{"compound": "Zr0.733Ta0.267C", "space_group": "Fm-3m", "system": "random alloy", "method": "DFT (r2SCAN)", "mean nearest-neighbour Zr–C distance [Å]": 2.34, "mean nearest-neighbour Ta–C distance [Å]": 2.27}
{"compound": "double perovskite IrCaSr2O6", "system": "(10-1) facet, O-terminated, with O and O beneath, from the bulk band edges", "method": "DFT (r2SCAN)", "E_vac − E_VBM [eV]": 5.39}